Computed values

## product-complex minimum on the gas-phase potential energy surface for the protolysis WBr₄F + HF → WBr₃F₂ + HBr, doublet
PBE0-D3(BJ)//ωB97X-D3(BJ) results
remark: not checked against measurements; strong spin-orbit coupling is left out
enthalpy at 298 K relative to the separated reactants: -42.0 kJ/mol

## ZrC (Fm-3m), Cd migration by the vacancy mechanism, on Zr's site, paired with a vacancy of Zr
PBEsol on r2SCAN geometries results
remark: the same calculation in r2SCAN missed its lab check; an upper bound; a lower path may be missing
activation energy of diffusion at a fixed vacancy concentration: 1.78 eV

## a-SrTiO$_{3}$, reaction Ti-O + H2 → Ti-H + H-O of one molecule with one Ti-O bond, at one 1.79 Å bond picked for a low transition state, with the attacked Ti bonded to 5 O, and the leaving O to 1 Ti and 3 Sr at angles of 108°, 119° and 131° to the bond
transition-state theory on r2SCAN+rVV10 results
remark: not checked against measurements; a learned potential made the glass; other bonds change too; the search is unsure in glasses with a metal; reducing the cations instead may be far more favourable; includes the molecule's move from another atom, where it may react more easily; the attacked bond doesn't fully break; no tunnelling or back reaction
log10 of the rate constant in s⁻¹ (once the molecule is beside the bond, 400 °C): 10.1
log10 of the rate constant in s⁻¹ (once the molecule is beside the bond, 900 °C): 11.2

## I-covered Si(100) at 3.4 I atoms/nm², starting from the clean p(2×2) buckled-dimer surface, 1.18 nm² cell
r2SCAN+rVV10 results
remark: this method missed its lab check on level shifts
shift of the vacuum level from the unmodified surface (against the potential deep in the slab): 0.14 eV

## transition state of the gas-phase ligand exchange Co(Me-amd)2 + SiH2Cl2 → Co(Me-amd)Cl + SiH2ClN(C(CH3)(NCH3))(CH3), quartet path, step 2 of 2; Me-amd: N,N'-dimethylacetamidinate
ωB97X-D3(BJ) results
Si-N distance (bond that the reaction forms): 1.84 Å
Si-N Mayer bond order (bond that the reaction forms): 0.84

## TiSi2 (Fddd), randomly placed Mg atoms on Ti sites, 6.2 per 100 lattice sites, or 19% of the Ti sites, atoms at rest, averaged over directions
r2SCAN + Kubo-Greenwood on PBEsol geometries results
residual resistivity: 103 μΩ cm
residual resistivity per defect concentration: 17 μΩ cm per % of sites

## Si3H8 adsorbed on Si-terminated IrSi(011) (axes b < a < c) precovered with 4.4 PF3 per nm², 1.57 nm² cell
rev-vdW-DF2 results
remark: this method missed its lab check on clean surfaces; an adsorbed state may be short-lived; it may split as it lands; it binds differently on the clean surface
change in adsorption energy from the clean surface (positive if weaker): 0.20 eV

## an extra Co atom in amorphous Ge2As3Se5, charge 0, mean over cells
DD-PBE0 on r2SCAN geometries results
remark: not checked against measurements; a learned potential made the glass; the guest binds to a flaw of the glass in some cells; charge or spin leaves the guest in some cells; an electronic state is unsure; a lower path may be missing
barrier to migrate 10 Å from its lowest site: 1.23 eV

## the reaction Co(iPr-dad)2* → Co(CH3CH(CH3)NCHCNCH(CH3)CH3)(iPr-dad)* + H* on Co/Si-terminated CoSi(100) precovered with 5.1 Cl per nm², 1.56 nm² cell, iPr-dad: 1,4-diisopropyl-1,4-diazabutadiene
optB88-vdW//rev-vdW-DF2 results
remark: the same calculation in rev-vdW-DF2 missed its lab check on clean surfaces' barriers; the barrier may be far too high, as the path may not begin at the reactant's lowest pose; it binds differently on the clean surface
energy of the transition state less that on the clean surface, both relative to the gas: -0.03 eV

## In_Hf defect near the interface between amorphous HfO$_{2}$ and the amorphous In$_{2}$O$_{3}$ beneath it, 2.2 Å into the amorphous HfO2 from interface 1, at a site bonded to 6 O
HISS results
remark: one site in one model; shallow levels aren't counted
stable charge with the Fermi level at the VBM of amorphous In2O3: 1 e
stable charge with the Fermi level at the CBM of amorphous In2O3: -1 e

## α-quartz SiO$_{2}$(10$\bar{1}$0) (7.6 vicinal silanols nm⁻²), band of the umbrella of CH3 bonded to Si (3 modes per cell) at the reacting site after the step O-H* + SiMe3(NMe2) → O-SiMe3* + HNMe2, 1.3 nm² cell
r2SCAN+rVV10 results
remark: such values missed their lab check in r2SCAN+rVV10; the product may have lower forms
harmonic wavenumber of the band's lowest mode: 1267 cm-1
harmonic wavenumber of the band's highest mode: 1278 cm-1
harmonic wavenumber (as seen by a field normal to the surface): 1276 cm-1
harmonic wavenumber (as seen by a field parallel to the surface): 1269 cm-1

## diamond (111) (H-terminated apart from the reacting site), reaction PH3(g) → PH2* + H* (dissociative adsorption) at two neighbouring top atoms (bare C and bare C), 0.88 nm² cell
RPBE//r2SCAN+rVV10 results
remark: not checked against measurements; a structure isn't fully relaxed; its electronic state is in doubt
adsorption energy before reaction (negative if bound): 0.11 eV
reaction energy (from the separated reactants to the product): -2.53 eV